RbSnBrF2 (No. 11) / r²SCAN+rVV10 shifted to the HSE06 gap / refractive index at 589 nm normal to the ab plane: 1.69 / n (E ∥ b, λ = 589 nm): 1.82 / RI at 589 nm (along a): 2.20